## monoclinic Tl3Pm2TmSe6 [C2/m, #12]
r2SCAN+rVV10 results
distance to the next valence band: 1.02 eV

## monoclinic K2ThSeS2 [C2/m, #12]
r2SCAN+rVV10 results
distance to the next valence band: 0.00 eV

## monoclinic Na2LaBiSe4 [P2/m, #10]
r2SCAN+rVV10 results
distance to the next valence band: 0.54 eV

## monoclinic Tb4OsCl4 [C2/c, #15]
r2SCAN+rVV10 results
distance to the next valence band: 0.01 eV